Simulation summary

At the HSE06 level, Fe₇TlN₂ (#123) shows a magnetic moment of 1.95 μB per atom.
According to HSE06, Sb2CrO2S3 (I4/mmm) (spins alternating (110) planes) has a magnetic moment of 0.00 μB per atom.
At the HSE06 level, TmMn₂Ge₂ (#139) (-3% equibiaxial strain in (110)) shows a theoretical band gap of 0.00 eV.
At the MACE-MPA-0 (machine-learned potential) level, K2TaI6 (Fm-3m) shows a bulk modulus of 11 GPa.
At the PBEsol level, ScPtNiCu (#47) shows a density of states within about 0.2 eV of the Fermi level of 0.241 states/eV per atom and a mean Fermi velocity of 3.730 10⁵ m/s.
According to r2SCAN, La₆As₂SbBi₃ (#12) (-1% equibiaxial strain in (010)) has a longest distance from Bi to its first shell of neighbours of 3.325 Å and a strain normal to the (010) plane of 0.739 %.
At the rVV10 level, InSb5Te9 (P3m1) shows an elastic constant C11 of 58.85 GPa, an elastic constant C12 of 30.42 GPa, an elastic constant C13 of 24.78 GPa, an elastic constant C33 of 42.25 GPa and an elastic constant C44 of 0.63 GPa.
At the DD-r2SCANH level, Tl3WO3F3 (R3) (at 8 GPa) shows a theoretical smallest direct gap of 4.612 eV.
At the HSE06 level, Cu₂MnGeS₄ (#121) (-1% equibiaxial strain in (001)) shows a magnetic moment of 0.62 μB per atom.
At the r2SCAN+D3(BJ) level, 1T-platinum disulfide shows a shear modulus (Hill average) of 36.75 GPa, a Young's modulus (Hill average) of 89.04 GPa, an elastic constant C11 of 215.8 GPa, an elastic constant C12 of 64.58 GPa and an elastic constant C13 of 27.51 GPa.
At the r2SCAN+rVV10 level, CoNiAg₂ (#187) shows a density of states within about 0.2 eV of the Fermi level of 0.742 states/eV per atom, a spin polarisation near the Fermi level of -59.97 % and a largest spin moment on one atom of 1.999 μB.
At the r2SCAN level, Pb2SnTiO6 (Fm-3m) shows a formation energy of -2.08 eV per atom.
According to vdW-DF2, ZnNiN (#123) has an elastic constant C33 of 431.8 GPa, an elastic constant C44 of 22.89 GPa, a Poisson's ratio (Hill average) of 0.386, a longitudinal speed of sound in a polycrystal of 5.037 km/s, a transverse speed of sound in a polycrystal of 2.170 km/s and an elastic Debye temperature of 316.5 K.
According to PET-OMat-S (machine-learned potential), PbMg₂ZnTe₄ (#25) (remark: doubtful: the cell is unstable against strain in DFT) has a shear modulus (Hill average) of 6.25 GPa, a Young's modulus (Hill average) of 17.58 GPa, a Poisson's ratio (Hill average) of 0.407, a longitudinal speed of sound in a polycrystal of 2.888 km/s, a transverse speed of sound in a polycrystal of 1.145 km/s and an elastic Debye temperature of 116.7 K.
At the LAK level, ScCuO3 (Pbcm) (remark: doubtful: it includes the strain energy of another functional's geometry) shows a formation energy of -2.27 eV per atom.
According to PET-OMat-S (machine-learned potential), La₅Cd₂Sn (#140) has a volume of 32.4 Å³ per atom.